SnBr2I2 in C2/c, no. 15, at 3 gigapascals
functional: HSE06+D3(BJ)
theoretical smallest direct gap: 2.739 eV

Ba5Bi2OSe in P4/mmm
functional: HSE06
theoretical smallest direct gap: 1.030 eV

BaMg2N2 in P-3m1, no. 164, at 3 gigapascals
functional: r²SCAN0
theoretical smallest direct gap: 3.185 eV

Sc2H2FBr3 in P3m1, no. 156
functional: PBEsol
theoretical smallest direct gap: 2.972 eV

Cs2SrPb2Se4 in C2/m, no. 12, ε_biax = -1.5% in the (001) plane
functional: DD-RSH-CAM
theoretical smallest direct gap: 2.100 eV

Cs2KNaOI2 in Immm, no. 71, ε_biax = +2.4% in the (001) plane
functional: HSE06
theoretical smallest direct gap: 2.663 eV

Rb2AuCl in Cmcm, no. 63, +2.4% [010] uniaxial strain, lateral dimensions fixed
functional: HSE06
theoretical smallest direct gap: 0.721 eV
energy relative to the unstrained cell: 1.516 meV/atom
uniaxial stress, positive in tension: 0.505 GPa

Li2ZnSnTe4 in I-42m, no. 121
functional: r2SCAN
theoretical smallest direct gap: 0.951 eV